Formula	Space group	Method	Result
Pt3NiSr2Si4	P-4m2	r2SCAN meta-GGA	atomic volume 17.9 Å3/atom
matlockite-type CaBrF	-	HSE06 hybrid DFT	calculated electronic band gap 6.59 eV